Calculated properties

Compound & Symmetry & Case & Method & Result \\
\hline
arsenopyrite FeAsS & - & O_S center & r2SCAN with HSE06 band edges & transition level above valence band (+2/+1) 0.44 eV; transition level below conduction band (+2/+1) 0.84 eV; transition level above valence band (+1/0) 0.50 eV; transition level below conduction band (+1/0) 0.78 eV; transition level above valence band (0/-1) 0.95 eV; transition level below conduction band (0/-1) 0.33 eV \\
RbYO2 & R-3m & Cl on O's site & r2SCAN with HSE06 band edges & transition level above valence band (+1/0) 5.12 eV; transition level below conduction band (+1/0) 0.04 eV \\
ordered RbSbSe1.5S0.5 & P1, no. 1 & Te_Sb center, 1a (0.57, 0.44, 0.99) & DFT-HSE06 & transition level above valence band (+1/-1) 1.12 eV; transition level below conduction band (+1/-1) 1.03 eV \\
CdAlSbTe & R3m, no. 160 & C_Sb center & DFT-HSE06 & transition level above valence band (0/-1) 0.05 eV; transition level below conduction band (0/-1) 1.73 eV \\